* amorphous InGaZnO4 of low density (5.53 g/cm³), O atom (bonded to 1 In, 1 Ga and 2 Zn; 3.22 Å from the defect) at an O vacancy (charge +2; the missing O was bonded to 2 In and 1 Ga; nearest metals In at 2.4 Å, In at 2.5 Å, Ga at 2.9 Å, Ga at 3.0 Å and Zn at 3.1 Å): DFT (r2SCAN) (remark: such values missed their lab check; a learned potential made the glass) ¹⁷O C_Q -2.25 MHz, EFG asymmetry parameter η 0.74